First-principles data

With r²SCAN+rVV10, we obtain for the etch step (*O)SiF3 + HF(g) + HF(g) → *OH + HF(g) + SiF4(g) (HF breaking the last Si-O back bond, with a second HF as the proton's relay; once the site has reacted with 2 HF) on OH-covered SiO2 (101) surface (α-cristobalite model) with 4.9 (Si-O)3Si-OH groups per nm² (1.63 nm² surface cell) a product-state length of the new O-H bond of 0.96 Å.